When Sn-doped polar orthorhombic HfO2 (Pca2₁) with Sn on 18.8% of cation sites (σ = 0, Hf26Sn6O64 SQS (one configuration), monodomain, direction 1 = longest axis, direction 3 = +P defined from the fluorite structure) is calculated with r2SCAN+rVV10 (remark: not checked against measurements; uncertain, as one strain is very soft), the piezoelectric strain constant d33 is -5.0 pm/V, the piezoelectric strain constant d31 is -12.9 pm/V, the piezoelectric strain constant d32 is -0.4 pm/V, the piezoelectric strain constant d15 is -7.8 pm/V and the piezoelectric strain constant d24 is 2.8 pm/V.
When polar orthorhombic (Pca21) Hf0.5Zr0.5O2 with Al on 6.25% of the cation sites and compensating vacancies on 1.56% of the O sites (stress-free, one quasi-random Hf15Zr15Al2O63 cell, single domain, axis 1 the long one and 3 along the polarization as counted from fluorite) is calculated with r2SCAN+rVV10 (remark: not checked against measurements), the piezoelectric strain constant d33 is -1.9 pm/V, the piezoelectric strain constant d31 is -4.4 pm/V, the piezoelectric strain constant d32 is -2.5 pm/V, the piezoelectric strain constant d15 is -5.0 pm/V, the piezoelectric strain constant d24 is 13.4 pm/V and the clamped-film piezoelectric coefficient d33,f along c is -3.80 pm/V.
When polar orthorhombic (Pca21) HfO2 with Mn on 3.12% of the cation sites and compensating vacancies on 1.56% of the O sites (σ = 0, Hf31MnO63 SQS (one configuration), monodomain, direction 1 = longest axis, direction 3 = +P defined from the fluorite structure) is calculated with hybrid DFT (HSE06) (remark: not checked against measurements), the piezoelectric strain constant d33 is -1.4 pm/V, the piezoelectric strain constant d31 is -3.6 pm/V, the piezoelectric strain constant d32 is -1.7 pm/V, the piezoelectric strain constant d15 is -3.4 pm/V, the piezoelectric strain constant d24 is 5.5 pm/V and the clamped-film piezoelectric coefficient d33,f along c is -2.86 pm/V.
We ran DFT (LDA) on O-deficient orthorhombic Pca2_1 Hf0.5Zr0.5O2 with uncompensated vacancies on 1.56% of the O sites (σ = 0, Hf16Zr16O63 SQS (one configuration), monodomain, direction 1 = longest axis, direction 3 = +P defined from the fluorite structure) (remark: not checked against measurements) and found that its piezoelectric strain constant d33 is -3.9 pm/V, its piezoelectric strain constant d31 is -0.7 pm/V, its piezoelectric strain constant d32 is -2.2 pm/V, its piezoelectric strain constant d15 is -1.6 pm/V, its piezoelectric strain constant d24 is 8.1 pm/V and its clamped-film piezoelectric coefficient d33,f along c is -4.93 pm/V.
When wurtzite Al0.67Sc0.33N containing 50 at.% gallium relative to total cations (stress-free, Ga24Sc16Al8N48 SQS supercell, one configuration, monodomain) is calculated with r2SCAN+rVV10 (remark: this method missed its lab check), the piezoelectric strain constant d33 is 14.2 pm/V, the piezoelectric strain constant d31 is -5.5 pm/V, the piezoelectric strain constant d15 is -3.2 pm/V and the clamped-film piezoelectric coefficient d33,f along c is 8.14 pm/V.
We ran r2SCAN+rVV10 on polar orthorhombic (Pca21) Hf0.5Zr0.5O2 with Cr on 6.25% of the cation sites and compensating vacancies on 1.56% of the O sites (σ = 0, Hf15Zr15Cr2O63 SQS (one configuration), monodomain, direction 1 = longest axis, direction 3 = +P defined from the fluorite structure) (remark: not checked against measurements) and found that its piezoelectric strain constant d33 is -3.1 pm/V, its piezoelectric strain constant d31 is -2.1 pm/V, its piezoelectric strain constant d32 is -1.8 pm/V, its piezoelectric strain constant d15 is -2.8 pm/V, its piezoelectric strain constant d24 is 6.6 pm/V and its clamped-film piezoelectric coefficient d33,f along c is -4.33 pm/V.
We ran DFT (r2SCAN) on O-deficient orthorhombic Pca2_1 HfO2 with uncompensated vacancies on 3.12% of the O sites (zero stress, Hf32O62 supercell, single domain, axis 1 ∥ long axis, axis 3 ∥ P (fluorite reference)) (remark: not checked against measurements) and found that its piezoelectric strain constant d33 is -2.5 pm/V, its piezoelectric strain constant d31 is -2.9 pm/V, its piezoelectric strain constant d32 is -1.7 pm/V, its piezoelectric strain constant d15 is -2.5 pm/V, its piezoelectric strain constant d24 is 6.7 pm/V and its clamped-film piezoelectric coefficient d33,f along c is -3.91 pm/V.
When wurtzite-structure GaN containing 16.7 at.% beryllium and 16.7 at.% titanium relative to total cations (stress-free, Ga32Be8Ti8N48 SQS supercell, one configuration, monodomain) is calculated with DFT (PBEsol) (remark: the same calculation in r2SCAN+rVV10 missed its lab check), the piezoelectric strain constant d33 is 5.8 pm/V, the piezoelectric strain constant d31 is -2.2 pm/V, the piezoelectric strain constant d15 is -1.8 pm/V and the clamped-film piezoelectric coefficient d33,f along c is 4.20 pm/V.